First-principles data

Formula; Space group; Method; Result
C18H22CuN4O8; P-1; r2SCAN+rVV10; atomic volume 9 Å3/atom
monoclinic Li2Cu2PuS4; No. 12; hybrid DFT (HSE06); calculated VBM–CBM gap 0.9 eV